Simulation summary

| compound | space group | system | theory | result |
|---|---|---|---|---|
| AlBP₂ | P4̄m2 | - | DFT (PBEsol) | calculated band gap E_g 0.50 eV |
| YSc₄In₂N₇ (yttrium scandium indium nitride) | Cm | +1.2% uniaxial strain along [010] | DFT (PBEsol) | mean atomic volume 12.1 Å³ per atom |
| TaNbMo2Al12 | Pmmm | - | DFT (PBEsol) | density of states N(E) averaged over approximately E_F ± 0.4 eV 0.406 states/eV per atom |
| Co3Cu4 | R-3m | +3% biaxial strain in the (0001) plane | PET-OMat-S (machine-learned potential) | mean atomic volume 11.8 Å³ per atom |